Computed values

compound; space group; case; functional; remark; result
IrSn4 intermetallic; P4/nbm; (100) slab, 12.7 Å slab; PET-OMAD-S (machine-learned potential); -; E_surf 1.04 J/m^2
manganese iridium germanide Mn4Ir7Ge6; Im-3m; substitutional Fe impurity at the Mn site, 1 out of 8; HISS; not the ground state; "DOS within ~0.4 eV of EF 0.208 states/eV per atom; near-EF spin polarization 60.26 %; cell spin magnetic moment 39.01 μB; maximum local spin moment 4.538 μB"
silver cadmium aluminum sulfide AgCd2AlS4; I-42m; (100) slab, 8.6 Å slab; DFT (PBEsol); -; calculated energy band gap 1.42 eV
Ga6P5Sb; Cm; -; r²SCAN+rVV10; -; volume 21.4 Å^3/atom
(101)-oriented ThAsS surface; P4/nmm; 14.3 Å slab; HSE06 hybrid DFT; doubtful; work function φ 3.77 eV
Hg3STe2; Imm2; -; PET-OMat-S (machine-learned potential); -; volume 33.3 Å^3/atom
hafnium tin oxide Hf3SnO8; P2; substitutional vanadium impurity at the Hf site (site 1 of 3), 1 out of 6; DFT (PBEsol); -; substitution energy 4.05 eV
RuK4N6O12; R-3; neutral N monovacancy, 46-atom supercell; LC-ωPBE; -; "calculated largest gap near EF 8.864 eV; calculated energy gap between occupied and unoccupied states 8.864 eV; cell spin magnetic moment 1 μB; maximum local spin moment 0.341 μB"
VMo2; P21/m; (010) surface, 10.9 Å film; rMS-RPBEl; doubtful: it includes the strain energy of another functional's geometry; E_surf 2.98 J/m^2
niobium cobalt bismuth antimonide Nb6Co2BiSb; Pm; -; PET-OMat-S (machine-learned potential); -; "polycrystalline transverse sound velocity 2.380 km/s; Debye temperature from elastic wave velocities 300.8 K"
cesium thallium vanadium selenide Cs2TlVSe4; I-42m; (100) slab, 4.2 Å slab; r2SCAN meta-GGA; -; E_surf 0.21 J/m^2
tantalum titanium silicide TaTi2Si3; P2/m; neutral Si monovacancy (next to 4 Si, 4 Ta and 4 Ti), 36-atom supercell; HSE06 hybrid DFT; -; DOS within ~0.4 eV of EF 0.422 states/eV per atom